First-principles data

Crystal, Case, Method, Strain energy per atom [meV atom⁻¹], Uniaxial stress (tension positive) [GPa]
WC-type ZrTe, uniaxially strained by +1.5% along [1-100], PET-MAD-S 1.6 (machine-learned potential), 1.824, 1.520